When H2 adsorbed on β-Si3N4(0001) with 6.0 OH and 6.0 NH per nm², carrying the product of Mo(cht)(CO)3 → Mo(cht)(CO)2* + CO (1.50 nm² cell, gas at 10 Pa) is calculated with transition-state theory on optB88-vdW//r²SCAN+rVV10 (remark: not checked against measurements; the precursor's own reaction is doubtful; the slab has a lower form), the log10 of the equilibrium fractional coverage by the intact molecule, ignoring reactions (250 °C) is -7.4. We ran transition-state theory on rev-vdW-DF2//r²SCAN+rVV10 on HfCl4 adsorbed on a full inhibitor layer of ethanol (bound by EtOH + OH* → C2H5O* + H2O; 3.4 per nm²), less one molecule per cell, on amorphous MoO3 slab with a surface OH density of 4.1 per nm², modeling the native oxide on molybdenum (1.46 nm² cell, gas at 10 Pa) (remark: not checked against measurements; one patch of a glass that a learned potential made; with estimated vibrations) and found that its log10 of the equilibrium fractional coverage by the intact molecule, ignoring reactions (250 °C) is -0.8. When the reaction MoOCl4 → MoOCl3* + Cl* (opening one of the surface's Si-Ge bonds) on Si0.5Ge0.5(100), with OH on each dimer's Si and H on its Ge, on alternate sides of the row (1.22 nm² cell, gas at 10 Pa) is calculated with transition-state theory on HSE06-D3(BJ)//r²SCAN+rVV10 (remark: r2SCAN+rVV10 missed its lab check on sticking probabilities; a lower path may exist; an electron probably moves on adsorption; one random arrangement of the alloy; the saddle covers only part of the step; the saddle may be that of another motion; with estimated vibrations), the log10 of the rate constant of the reaction from the adsorbed state in s⁻¹ (250 °C) is 2.3. When the reaction [C8H17O3P]H* + Ru(EtCp)2 → [C8H17O3P]Ru(EtCp)* + EtCpH (Ru(EtCp)2 = bis(ethylcyclopentadienyl)ruthenium) at a full inhibitor layer of octylphosphonic acid (bound by OctPO3H2 + OH* → PC8H18O3* + H2O; 4.1 per nm²) on amorphous SiO2 film surface with an areal OH density of 4.1/nm² (1.45 nm² cell, gas at 10 Pa) is calculated with transition-state theory on rev-vdW-DF2//r²SCAN+rVV10 (remark: not checked against measurements; from a constrained structure, not a true saddle; one patch of a glass that a learned potential made; the slab has a lower form; with estimated vibrations), the Arrhenius activation energy of the reaction from the adsorbed state (250 °C) is 5.64 eV, the log10 of the rate constant of the reaction from the adsorbed state in s⁻¹ (250 °C) is -43.3 and the log10 of the reaction probability per collision (250 °C) is -57.1. When the reaction MoO2Cl2 → MoO2Cl* + Cl* at a full inhibitor layer of benzaldehyde (bound by benzaldehyde → benzaldehyde*; 2.2 per nm²) on clean TiN(100) (1.78 nm² cell, gas at 10 Pa) is calculated with transition-state theory on r²SCAN+rVV10 (remark: not checked against measurements; from a constrained structure, not a true saddle; its electronic state is in doubt; other bonds change too; the inhibitors move aside, over an unknown barrier; with estimated vibrations), the log10 of the net rate per site in s⁻¹, ignoring competing reactions (250 °C) is 4.2, the log10 of the net rate per site in s⁻¹, ignoring competing reactions (400 °C) is 4.2 and the log10 of the net rate per site in s⁻¹, ignoring competing reactions (550 °C) is 4.1. We ran ωB97M-V//r²SCAN+rVV10 on the reaction Ru(CO)3(tmm·H)* + H2 → Ru(CO)2(tmm·H)(H2)* + CO on amorphous WO3 with 4.1 OH per nm² (a model of tungsten's native oxide), carrying the product of O-H* + Ru(tmm)(CO)3 → O-Ru(CO)3(tmm·H)* (1.46 nm² cell) (remark: not checked against measurements; one patch of a glass that a learned potential made) and found that its reaction energy (from the separated reactants to the separated products) is 1.43 eV. We ran r²SCAN+rVV10 on MoF6 adsorbed on a full inhibitor layer of aniline (bound by aniline → C6H6N* + ½ H2; 2.7 per nm²) on W (110), bare (1.48 nm² cell) (remark: not checked against measurements) and found that its molecular adsorption energy (negative if bound) is -2.54 eV. We ran transition-state theory on optB88-vdW//r²SCAN+rVV10 on AlCl3 adsorbed on a full inhibitor layer of aniline (bound by aniline → C6H6N* + ½ H2; 5.4 per nm²), less one molecule per cell, on bare Cu(111) (1.48 nm² cell, gas at 10 Pa) (remark: not checked against measurements; it binds more strongly between the inhibitors; rates may be too high at low temperature; with estimated vibrations) and found that its log10 of the equilibrium fractional coverage by the intact molecule, ignoring reactions (250 °C) is -2.8. When TiBr4 adsorbed on a full inhibitor layer of (dimethylamino)trimethylsilane (bound by SiMe3(NMe2) → SiC5H14N* + ½ H2; 1.9 per nm²), less one molecule per cell, on bare Ru(0001) (1.57 nm² cell, gas at 10 Pa) is calculated with transition-state theory on rev-vdW-DF2//r²SCAN+rVV10 (remark: not checked against measurements; with estimated vibrations), the log10 of the equilibrium fractional coverage by the intact molecule, ignoring reactions (400 °C) is 0.0. We ran optB88-vdW//r²SCAN+rVV10 on the reaction Ru(chd)(CO)2* + H2 → Ru(chd)(CO)(H2)* + CO (with further changes of bonds) on AlN(0001), with NH2 on three in four of the top Al atoms and NH3 on the rest, carrying the product of Ru(chd)(CO)3 → Ru(chd)(CO)2* + CO (1.00 nm² cell) (remark: not checked against measurements; a higher saddle may lie on the way; the ligand could probably leave far faster unaided; the polar slab has an unscreened field; the reference surface relaxed to a lower form; the saddle may be that of another motion; the surface rearranged as it relaxed) and found that its transition-state energy (relative to the separated reactants) is 2.09 eV. When tricarbonyl(trimethylenemethane)ruthenium adsorbed on a full inhibitor layer of butanethiol (bound by BuSH → C4H9S* + H*; 0.8 per nm²) on pristine amorphous HfO2 (1.19 nm² cell) is calculated with r²SCAN+rVV10 (remark: one patch of a glass that a learned potential made), the shortest distance from the molecule's O to the surface's Hf is 2.38 Å, the height of the precursor's Ru above the undisturbed layer's top heavy atom is 0.2 Å and the net Bader charge of the adsorbed molecule is 0.00 e. When the reaction C3H9OSi* + H2O → C3H10OSi + OH* at a full inhibitor layer of (dimethylamino)trimethylsilane (bound by SiMe3(NMe2) + H* → SiC3H9* + C2H7N; 2.8 per nm²) on wurtzite CoO(0001) with 5.7 bridging OH per nm² (a model of native cobalt oxide) (1.40 nm² cell, gas at 10 Pa) is calculated with transition-state theory on r²SCAN+rVV10 (remark: this method missed its lab check on layers' densities and losses; a higher saddle may lie on the way; includes a rearrangement of the surface; the saddle may be that of another motion; the top comes before the co-reactant splits), the Arrhenius activation energy of the reaction from the adsorbed state (250 °C) is 0.74 eV, the log10 of the prefactor of the reaction from the adsorbed state in s⁻¹ (250 °C) is 12.8 and the log10 of the rate constant of the reaction from the adsorbed state in s⁻¹ (250 °C) is 5.6. We ran r²SCAN+rVV10 on the reaction [C6H6N]* + HfCl4 → Cl* + [C6H6N]HfCl3 at a full inhibitor layer of aniline (bound by aniline + OH* → C6H6N* + H2O; 3.3 per nm²), less one molecule per cell, on hydroxylated hexagonal La2O3(0001), with 10.0 OH per nm² (1.20 nm² cell) (remark: not checked against measurements; the slab has a lower form; the surface has many forms, and lower ones may exist) and found that its reaction energy (from the separated reactants to the separated products) is -0.43 eV. When the initial uptake of Mo(C6H6)2 with no inhibitor on amorphous MoO3 with 4.1 OH per nm² (a model of molybdenum's native oxide) versus amorphous SiO2 with 4.1 OH per nm² (precursor at 10 Pa) is calculated with transition-state theory on HSE06-D3(BJ)//r²SCAN+rVV10 (no better than guessing on published processes) (remark: r2SCAN+rVV10 missed its lab check on sticking probabilities; first steps on ideal surfaces, not a film's selectivity; one patch of a glass that a learned potential made; the limits are for a further step that takes 1 s or no time; the slab has a lower form; this approach missed its lab check on selectivity; uptake on SiO2 may be too low; uptake on oxidised Mo may be too high), the lower limit of log10 of the uptake rate on oxidised Mo over that on SiO2 (150 °C) is 6.0, the lower limit of log10 of the uptake rate on oxidised Mo over that on SiO2 (250 °C) is 5.7, the lower limit of log10 of the uptake rate on oxidised Mo over that on SiO2 (350 °C) is 5.5, the upper limit of log10 of the uptake rate on oxidised Mo over that on SiO2 (150 °C) is 8.5, the upper limit of log10 of the uptake rate on oxidised Mo over that on SiO2 (250 °C) is 10.4 and the upper limit of log10 of the uptake rate on oxidised Mo over that on SiO2 (350 °C) is 11.6. We ran optB88-vdW//r²SCAN+rVV10 on the reaction Hf(NMe2)4 → Hf(NMe2)3* + NMe2* (Hf(NMe2)4 = tetrakis(dimethylamido)hafnium) on bare cubic TaN(100), distorted (1.54 nm² cell) (remark: r2SCAN+rVV10 missed its lab check on barriers; a structure isn't fully relaxed; its electronic state is in doubt; the ideal slab's distortion is peculiar to this cell) and found that its transition-state energy (relative to the separated reactants) is -2.84 eV. When MoCl5 adsorbed on a full inhibitor layer of butanethiol (bound by BuSH → C4H9S* + H*; 3.6 per nm²) on bare CoSi2(111), ending in a Si-Co-Si trilayer (1.10 nm² cell) is calculated with transition-state theory on optB88-vdW//r²SCAN+rVV10 (remark: not checked against measurements; each molecule is taken to wait as the bound ion; the adsorbed precursor is ionized, so this holds only at about one per cell; with estimated vibrations), the Arrhenius activation energy of molecular desorption (400 °C) is 1.69 eV, the log10 of the rate constant of molecular desorption in s⁻¹ (250 °C) is 0.5, the log10 of the rate constant of molecular desorption in s⁻¹ (400 °C) is 4.2 and the log10 of the rate constant of molecular desorption in s⁻¹ (550 °C) is 6.5. We ran transition-state theory on optB88-vdW//r²SCAN+rVV10 on the reaction O-H* + Si3H8 → O-SiH2(SiH3)* + SiH4 on amorphous Al2O3 film surface with an areal OH density of 7.2/nm² (1.11 nm² cell, gas at 10 Pa) (remark: r2SCAN+rVV10 missed its lab check on sticking probabilities; one patch of a glass that a learned potential made; other bonds change too; the slab has a lower form; with estimated vibrations) and found that its log10 of the reverse rate constant in s⁻¹ (250 °C) is -6.8 and its log10 of the reaction probability per collision (250 °C) is -8.2. When the initial uptake of dicobalt hexacarbonyl tert-butylacetylene with no inhibitor on pair of bare Co(0001) and, as its reference, amorphous SiO2 with 4.1 OH/nm² (precursor at 10 Pa) is calculated with transition-state theory on optB88-vdW//r²SCAN+rVV10 (no better than guessing on published processes) (remark: r2SCAN+rVV10 missed its lab check on sticking probabilities; first steps on ideal surfaces, not a film's selectivity; one patch of a glass that a learned potential made; the slab has a lower form; this approach missed its lab check on selectivity; uptake on Co(0001) may be too high; uptake on SiO2 is rough), the log10 of the uptake rate on Co(0001) over that on SiO2 (150 °C) is 8.5, the log10 of the uptake rate on Co(0001) over that on SiO2 (250 °C) is 7.7 and the log10 of the uptake rate on Co(0001) over that on SiO2 (350 °C) is 7.2. When tetrakis(dimethylamido)hafnium adsorbed on a full inhibitor layer of butanethiol (bound by BuSH + NH2* → C4H9S* + NH3; 3.4 per nm²), less one molecule per cell, on Si(100)(2×1) saturated with one NH2/H pair per dimer (all NH2 on one side of the row) (1.18 nm² cell) is calculated with optB88-vdW//r²SCAN+rVV10 (remark: not checked against measurements), the molecular adsorption energy (negative if bound) is -1.16 eV. When the reaction Ru(acac)(CO)2* + H2 → RuH(CO)2* + Hacac on hydroxylated monoclinic ZrO2(-111), with 4.5 bridging OH per nm², carrying the product of Ru(acac)2(CO)2 → Ru(acac)(CO)2* + acac* (1.33 nm² cell) is calculated with HSE06-D3(BJ)//r²SCAN+rVV10 (remark: not checked against measurements; the precursor's own reaction is doubtful), the reaction energy (from the separated reactants to the adsorbed products) is 1.03 eV, the reaction energy (from the separated reactants to the separated products) is 1.49 eV and the desorption energy of the gaseous product is 0.46 eV. We ran transition-state theory on optB88-vdW//r²SCAN+rVV10 on the reaction Ru(cymene)(chd·H)* + H2 → RuH(cymene)(chd·H)* + H* (with that H on an atom that held the fragment) on amorphous Ta2O5 with 4.7 OH per nm², carrying the product of O-H* + Ru(cymene)(chd) → O-Ru(cymene)(chd·H)* (1.27 nm² cell, gas at 10 Pa) (remark: not checked against measurements; a lower path may exist; one patch of a glass that a learned potential made; the slab has a lower form; with estimated vibrations) and found that its log10 of the rate constant of the reaction from the adsorbed state in s⁻¹ (250 °C) is 1.7. We ran r²SCAN+rVV10 on the reaction MoO2Cl2 → MoOCl2* + O* at a full inhibitor layer of aniline (bound by aniline → C6H6N* + H*; 2.7 per nm²) on bare NiSi(010), in the setting Pnma, whose b is the shortest axis (1.13 nm² cell) (remark: the slab has a lower form) and found that its Bader charge of the reacting Mo atom at the transition state is 1.78 e and its Bader charge of the reacting O atom at the transition state is -1.61 e. We ran RPBE//r²SCAN+rVV10 on the reaction AlCl3 → AlCl* + Cl* + Cl* (in which further bonds part too) on Mo (110), bare (1.12 nm² cell) (remark: r2SCAN+rVV10 missed its lab check on barriers; the saddle may be that of another motion) and found that its activation barrier (from the adsorbed state) is 0.17 eV and its transition-state energy (relative to the separated reactants) is -1.33 eV. When bis(ethylcyclopentadienyl)ruthenium adsorbed on a full inhibitor layer of acetic acid (bound by AcOH + OH* → C2H3O2* + H2O; 3.8 per nm²), less one molecule per cell, on OH-terminated disordered RuO2 layer on Ru(0001) at 3.8 OH/nm², modelling native ruthenium oxide (1.57 nm² cell) is calculated with optB88-vdW//r²SCAN+rVV10 (remark: not checked against measurements; a better pose may have been missed; its electronic state is in doubt; one patch of a glass that a learned potential made; the reference layer relaxed to a lower form), the molecular adsorption energy (negative if bound) is -1.13 eV.